- gas-phase conversion of SiHCl₃ to SiHCl₂SiCl₃ via silylation by Si₂Cl₆ with release of SiCl₄: PW6B95-D3(BJ)//ωB97X-D3(BJ) (remark: not checked against measurements) ΔH of reaction at 298 K 8.3 kJ/mol
- gas-phase conversion of Ti(CH₃)Cl₃ to Ti(SiH₃)Cl₃ via silylation by SiH₄ with release of CH₄: transition-state theory with Eckart tunneling on r2SCAN-D4//ωB97X-D3(BJ) (remark: not checked against measurements) log10 k at 100 °C (high-pressure limit, k in cm³ molecule⁻¹ s⁻¹) -28.3, log10 k at 200 °C (high-pressure limit, k in cm³ molecule⁻¹ s⁻¹) -25.1, log10 k at 300 °C (high-pressure limit, k in cm³ molecule⁻¹ s⁻¹) -23.0, log10 k at 400 °C (high-pressure limit, k in cm³ molecule⁻¹ s⁻¹) -21.4
- w-AlN, Niᵢ, charge state +2, 2 unpaired electrons, free-carrier scattering neglected, directionally averaged: HSE06 (partly with r2SCAN force constants) + T-matrix and Boltzmann transport (remark: the same calculation in r2SCAN missed its lab check on dopants that give free carriers; the defect's scattering is probably a little low; leaves out scattering by the defect's spin or reorientation) critical defect concentration for a 10% drop in κ_L at 300 K 5.7e+18 per cm³, critical defect concentration for a 50% drop in κ_L at 300 K 7.7e+19 per cm³
- TiSi2 (space group Cmcm): r²SCAN average Bader atomic charge, Ti 1.23 e, average Bader atomic charge, Si -0.61 e
- a-In–Ga–Zn–O with cation ratio In:Ga:Zn = 1:2:1, In atom (neighbours O at 2.05, 2.13, 2.16, 2.26 and 2.37 Å; nearest metal Ga at 2.79 Å; 2.13 Å from the defect) at an O vacancy (charge +1; the missing O was bonded to 1 In, 1 Ga and 1 Zn; nearest metals Ga at 1.9 Å, In at 2.1 Å, Zn at 2.1 Å, Zn at 3.4 Å and Ga at 3.5 Å): r²SCAN (remark: a learned potential made the glass; this form is never the stable one in HSE06) s-orbital spin population in the atom's PAW sphere 0.040 electrons, p component of the local spin magnetization in the PAW sphere 0.037 electrons, d-projected spin population within the atomic PAW sphere 0.008 electrons
- Pt(111)/wz-Al₀.₆₇Sc₀.₃₃N(0001)/Pt(111) heterostructure under short-circuit conditions, 8 cation planes thick, ordered alloy with zigzag chains of the rarer cation, fcc Pt strained to fit the film, abrupt single-domain model, with 1/3 N removed and 1/3 O added for each outermost cation at its top interface: r2SCAN+rVV10 (remark: not checked against measurements; such voltages were far off in lab checks, mostly with the wrong sign) built-in potential at zero displacement field (top minus bottom electron barrier) -0.27 V
- the reaction RhCp(CO)2* → Rh(CO)2* + (Cp)* on Rh(111) precovered with 1.3 (Cp) per nm², 1.57 nm² cell: RPBE//rev-vdW-DF2 (remark: it may split as it lands; DFT didn't follow the whole path) activation energy from the adsorbed reactant 0.83 eV
- amorphous In-Ga-Zn oxide (In:Ga:Zn = 2:1:1), In atom (bonded to 6 O at 2.10 to 2.29 Å), defect-free, quenched sample 6: LAK on r2SCAN geometries (remark: such values missed their lab check, which had only other elements; a learned potential made the glass) ¹¹⁵In nuclear quadrupole coupling constant (C_Q) 129 MHz
- gas-phase reaction HfCp(NEtMe)3 → HfCp(NEtMe)2 + NEtMe: ωB97M(2)//PBE0-D3(BJ) (remark: not checked against measurements) bond dissociation enthalpy at 298 K 383.7 kJ/mol
- gas-phase ligand exchange Ir(Me-amd)(CO)2 + BH3 → IrH(CO)2 + BH2N(C(CH3)(NCH3))(CH3), Me-amd: N,N'-dimethylacetamidinate: PW6B95-D3(BJ)//ωB97X-D3(BJ) (remark: not checked against measurements) enthalpy of the singlet transition state for step 2 of 2 relative to the separated reactants at 298 K -154.6 kJ/mol
- C₆H₆* dissociation to cyclo[CCHCHCHCHCH]* and H* over Ni(111): rev-vdW-DF2 d(C–H) at the transition state for the bond being cleaved 1.85 Å, magnitude of the imaginary vibrational wavenumber at the saddle point, slab kept rigid 796 cm^-1, net adsorbate charge at the transition state from Bader analysis -0.44 e, ΔZPE‡ (forward) -0.20 eV
- near-interface trivalent silicon (two N back bonds, one O back bond), Si₂N₂O on Si(001), at a depth of 3.4 Å in amorphous Si₂N₂O from interface 2: r²SCAN (remark: one site in one model; shallow levels aren't counted) Fermi-level-independent charge state within the band gap of Si 1 e
- bare Cu(111), reaction [C6H6N]* + Hf(NO3)4 → NO3* + [C6H6N]Hf(NO3)3 at a full inhibitor layer of aniline (bound by aniline → C6H6N* + ½ H2; 5.4 per nm²), less one molecule per cell,, 1.48 nm² cell, gas at 10 Pa: transition-state theory on optB88-vdW//r2SCAN+rVV10 (remark: not checked against measurements; a higher saddle may lie on the way; a surface atom is drawn up, over an unknown barrier; an unconfirmed saddle; with estimated vibrations) log10(r_net / s⁻¹) per site at 150 °C, competing reactions neglected -22.8, log10(r_net / s⁻¹) per site at 250 °C, competing reactions neglected -18.6, log10(r_net / s⁻¹) per site at 350 °C, competing reactions neglected -15.7
- polar orthorhombic (Pca21) ZrO2 with uncompensated vacancies on 3.12% of the O sites, (001) film at +2% biaxial strain, Zr32O62 cell: r2SCAN+rVV10 volume per cation site 34.70 Å³, average anion off-centering along the polar direction, relative to the fluorite sites 0.289 Å, σ_∥ (mean in-plane stress, tensile positive) 8.0 GPa
- SiCl₄/r-TiO₂(110) (clean), coverage 0.87 per nm², reacted: split into SiCl3 (on O and Ti) and Cl (on Ti), 1 Si-Cl bond opened: ωB97M-V//r2SCAN+rVV10 (remark: not checked against measurements; depends on the slab's thickness; other products may be lower) reaction energy for chemisorption from the gas, with reaction at the surface (negative = exothermic) -2.16 eV
- pristine TiN(100), bis(ethylcyclopentadienyl)ruthenium adsorbed on a full inhibitor layer of butanal (bound by butanal → C4H7O* + ½ H2; 5.6 per nm²), less one molecule per cell,, supercell area of 1.78 nm²: transition-state theory on optB88-vdW//r2SCAN+rVV10 (remark: not checked against measurements; with estimated vibrations) activation energy for molecular desorption from the Arrhenius equation at 250 °C 0.73 eV, log10 of the molecular desorption rate constant in s⁻¹ at 150 °C 9.5, log10 of the molecular desorption rate constant in s⁻¹ at 250 °C 11.2, log10 of the molecular desorption rate constant in s⁻¹ at 350 °C 12.3
- amorphous-phase InGaZnO₄, Ga atom (bonded to 4 O; 3.79 Å from the defect) at an O vacancy (charge 0; the missing O was bonded to 1 In, 1 Ga and 1 Zn; nearest metals Zn at 1.7 Å, Ga at 1.7 Å, In at 2.5 Å, Ga at 2.6 Å and In at 2.9 Å): r²SCAN (remark: such values missed their lab check; a learned potential made the glass; includes a lasting rearrangement of the glass) ⁷¹Ga quadrupole coupling constant (C_Q) 31.5 MHz, η_Q 0.16
- the transition state for diffusion of H into the Al/Ni-terminated NiAl(110) surface, 1.4 H atoms/nm², between its most stable site up to 2.15 Å deep and that 2.15 to 4.3 Å deep: rev-vdW-DF2 z(H) − z(top atoms of clean surface) -2.20 Å, nearest-neighbor H–Ni distance 1.55 Å, nearest-neighbor H–Al distance 1.75 Å, net Bader charge of H -0.62 e
- amorphous Si₃N₄ surface with 4.3 NH₂ nm⁻² and 4.3 NH nm⁻², reaction N-H* + MoO2Cl2 → N-MoO2Cl* + HCl at a full inhibitor layer of methanesulfonic acid (bound by MeSO3H + NH2* → CH3SO3* + NH3; 3.4 per nm²), less one molecule per cell,, supercell area of 1.16 nm²: rev-vdW-DF2//r2SCAN+rVV10 (remark: not checked against measurements; its edge-sharing tetrahedra may be unusually reactive; one patch of a glass that a learned potential made; the slab has a lower form) transition-state level, with the zero of energy at the separated reactants 0.64 eV, E_TS − E_IS, with the adsorbed state as initial state (IS) 1.53 eV, reaction energy with the products still adsorbed, referenced to the separated reactants -0.02 eV, ΔE_rxn (separated reactants → separated products) 0.29 eV
- pristine α-Al₂O₃(0001), ordered monolayer of the phosphonic acid C6H7O3P (R-PO(OH)2 → RPO3H* + H*, R = phenyl, H* on a surface anion), surface density 5.11 molecules per nm², 2 in each cell: BEEF-vdW on rev-vdW-DF2 geometries (remark: this kind of calculation missed its lab check; such changes were mostly too negative; protons moved, so the layer isn't quite the equation's product; includes a rearrangement of the surface) WF shift vs. uncoated substrate (flat-band vacuum-level step) -0.46 eV
- SiO₂/GaN stack with interfaces on the polar GaN faces, Ga atom (bonded to 4 N at 1.90 to 1.93 Å; 1.9 Å from the defect's centre; 1.5 Å into the GaN from the interface at the N face (000-1) of GaN) at an N dangling bond (backed by three Ga) (charge 0; spin moment 1 μB; 1.0 Å into the GaN from the interface at the N face (000-1) of GaN) in a stack: HSE (remark: one small model of the interface) ground-state Ga partial charge from intrinsic atomic orbitals 0.87 e
- reaction acac* → CH3C(O)CHC(CH2)O* + H* on Si-terminated MnP-type RhSi(011) (axes b < a < c), acac: acetylacetonate: harmonic transition-state theory on optB88-vdW//rev-vdW-DF2 (remark: the same calculation in rev-vdW-DF2 missed its lab check on barriers) log₁₀ of the forward rate constant k_f (s⁻¹) at 200 °C 9.7, log₁₀ of the forward rate constant k_f (s⁻¹) at 300 °C 10.4, log₁₀ of the forward rate constant k_f (s⁻¹) at 400 °C 10.9, base-10 logarithm of the per-site reverse rate constant in s⁻¹ at 300 °C and unit coverages 6.2
- the reaction W(CH3)Cl4* → WCl4* + CH3* on W(110): rev-vdW-DF2 (remark: this method missed its lab check) activation energy from the adsorbed reactant 0.46 eV
- the gas-phase dissociation SnFI2 → SnI2 + F: ωB97M-V//ωB97X-D3(BJ) (remark: not checked against measurements) bond dissociation energy (BDE) at 0 K 3.18 eV